compound & space group & functional & remark & result \\
\hline
trigonal Au1 Co1 Cu2 Sn4 & P3m1 & PET-OMat-S (machine-learned potential) & - & isotropic shear modulus μ (Hill approximation) 28.04 GPa; Hill Young's modulus E$_{H}$ 75.69 GPa; elastic stiffness constant C$_{11}$ 111.0 GPa; elastic stiffness constant C$_{12}$ 71.29 GPa; elastic stiffness constant C$_{13}$ 65.08 GPa; elastic stiffness constant C$_{33}$ 132.5 GPa \\
Sr2RuSnO6 & P4/mmm & r2SCAN & doubtful: it includes the strain energy of another functional's geometry & formation energy -2.26 eV/atom \\